First-principles data

According to DFT (LDA), Hf₂PbCaO₆ [Amm2] has a hole mass (harmonic mean over directions) of 0.646 m_e.
At the PBE+D3(BJ) level, Ga3SeS2 [C2/m] (+0.8% biaxial strain in the (010) plane) shows a hole mass (harmonic mean over directions) of 0.342 m_e, an energy relative to the unstrained cell of 0.633 meV/atom and a mean in-plane stress, positive in tension of 0.552 GPa.